Compound, Symmetry, Functional, Electron effective mass [m_e]
Cs₂Ag₂SeTe, P-6m2, r2SCAN meta-GGA, 0.12